[r2SCAN+rVV10] RbTl2UCl8 in P2/m, no. 10: number of electrons in occupied 5f states per U atom = 2.7, normalized first moment of the occupied U 5f projected density of states about the VBM = -1.66 eV, number of electrons in occupied 3p states per Cl atom = 5.3, normalized first moment of the occupied Cl 3p projected density of states about the VBM = -2.37 eV
[r2SCAN+rVV10] TlAgThBr6 in P-31c, no. 163: number of electrons in occupied 6s states per Tl atom = 2.0, normalized first moment of the occupied Tl 6s projected density of states about the VBM = -3.68 eV, number of electrons in occupied 6p states per Tl atom = 0.8, number of electrons in occupied 4d states per Ag atom = 9.9, normalized first moment of the occupied Ag 4d projected density of states about the VBM = -2.07 eV, number of electrons in occupied 6d states per Th atom = 2.1
[r2SCAN meta-GGA] Ru2AlGe in Fm-3m: number of electrons in occupied 4p states per Ge atom = 2.6, centre of gravity of the occupied Ge 4p states with respect to the Fermi energy = -4.72 eV
[r2SCAN+rVV10] Rb2Pt3PuS6 in Fmmm, no. 69: number of electrons in occupied 4p states per Rb atom = 6.0, normalized first moment of the occupied Rb 4p projected density of states about the VBM = -10.44 eV, number of electrons in occupied 5d states per Pt atom = 8.6, normalized first moment of the occupied Pt 5d projected density of states about the VBM = -2.61 eV, number of electrons in occupied 6d states per Pu atom = 2.5, number of electrons in occupied 5f states per Pu atom = 5.1